Calculated properties

Formula; Space group; Functional; Lowest optical phonon frequency at Γ (imaginary shown as negative) [1/cm]
Sr2IrCd; Cm; HSE06; 77.61